DFT results

1. interstitial H in non-crystalline InGaZnO₄, sample #7, 168 atoms: r²SCAN (remark: a learned potential made the glass; not checked against measurements; the RPA puts such levels lower in energy; the trap may ionise in a larger cell) trap depth below EC of the (+1/-1) level, with the energetically preferred site taken for each charge -0.81 eV
2. tetragonal (P42/nmc) HfO2 with Sr on 3.12% of the cation sites and compensating vacancies on 1.56% of the O sites, clamped to the polar phase's (001) plane at -3% biaxial strain, in its own lowest orientation, one quasi-random Hf31SrO63 cell: DFT-LDA (remark: not checked against measurements; the tetragonal cell is distorted, and is tetragonal only on average) shortest pseudocubic lattice parameter 4.833 angstrom, intermediate pseudocubic lattice constant 5.037 angstrom, longest pseudocubic lattice constant 5.189 angstrom